NaSrAs (110) (#216), 15.1 Å thick by revTPSS (remark: doubtful: it includes the strain energy of another functional's geometry) -> specific surface energy 0.54 J/m^2